First-principles data

When Al_i in zincblende carborundum (defects of charge +3 at 1 × 10²⁰ cm⁻³, no scattering by free electrons or holes) is calculated with HSE06 (partly with r2SCAN force constants) + T-matrix and Boltzmann transport (remark: the same calculation in r2SCAN missed its lab check on dopants that give free carriers; the defect's scattering is probably a little low), the average inverse relaxation time for phonon-defect scattering at 2 THz is 0.13 ns⁻¹, the average inverse relaxation time for phonon-defect scattering at 3 THz is 0.75 ns⁻¹, the average inverse relaxation time for phonon-defect scattering at 4 THz is 2.8 ns⁻¹, the average inverse relaxation time for phonon-defect scattering at 6 THz is 21 ns⁻¹, the average inverse relaxation time for phonon-defect scattering at 8 THz is 120 ns⁻¹ and the average inverse relaxation time for phonon-defect scattering at 12 THz is 210 ns⁻¹.